crystal	symmetry	theory	result
Co2MoRu3	P-6m2	SevenNet-0 (machine-learned potential)	c44 29.59 GPa; Poisson's ratio (Voigt–Reuss–Hill average) 0.433; polycrystalline longitudinal sound velocity 5.261 km s⁻¹; transverse wave speed cT in a polycrystalline solid 1.803 km s⁻¹; Debye temperature from elastic constants 257.1 K
At6Cs4KNa	C2/m	DFT-r2SCAN	electron band mass 0.29 m_0
Br2CaF2Sr	P-1	SevenNet-0 (machine-learned potential)	enthalpy of formation -3.05 eV atom⁻¹
TiNi2Al3	P4/mmm	DFT-r2SCAN	mean atomic volume 13.1 Å3/atom